Calculated properties

Crystal	Space group	Case	Method	Remark	Result
Sr2Zn	I4/mcm	-	OFR2	-	density of states within about 0.2 eV of the Fermi level 1.041 states/eV per atom
caesium hexafluoroosmate(V)	R-3m	-	MACE-MPA-0 (machine-learned potential)	-	volume 20.8 Å³/atom
CdAlPSe	R3m	lattice fixed to that of ZnAlPSe	PET-OMat-S (machine-learned potential)	without LO-TO splitting	highest zone-center phonon frequency 452 cm-1
Mn3V2O8	P-1	on the lattice of Zn3V2O8	DFT-HSE06	-	lowest optical phonon at the zone centre (negative if imaginary) -64.54 cm⁻¹
MgCd2Zn3Se6	P3m1	-	DFT-HSE06	-	mean electron effective mass 0.13 m_e
orthorhombic platinum monogermanide	-	ε_biax = +1.5% in the (001) plane	DFT-PBEsol	without LO-TO splitting	highest zone-center phonon frequency 245 cm-1
Zn2SiGeN4	Pc	-	vdW-DF3-opt1	-	calculated band gap 2.68 eV
RbI2	I4/mmm	-	mBEEF	-	calculated band gap 2.11 eV
CrB-type scandium monosilicide	-	2.5 GPa	DFT-PBEsol	-	lowest optical phonon at the zone centre (negative if imaginary) 192.2 cm⁻¹
Ti2TaBi	P4/mmm	-	MS-B86bl	-	density of states within about 0.2 eV of the Fermi level 0.816 states/eV per atom; mean Fermi velocity 3.291 10⁵ m/s
SrCaGe2TeS3	Pm	-	DFT-r2SCAN	doubtful	mean electronic relative permittivity 7.525; long-wavelength refractive index (mean over directions) 2.743
Si5C2Ge3	R3m	8 GPa	DFT-HSE06	-	volume 15.4 Å³/atom